{"formula": "CoLi2O4Si", "sg": "#121", "case": "double counting: following, kelvin: 600", "xc": "PBEsol+DMFT at 600 K, paramagnetic", "paramagnet's largest lasting local moment along one axis by DMFT [μB]": 2.9, "largest instantaneous local moment along one axis by DMFT [μB]": 2.89}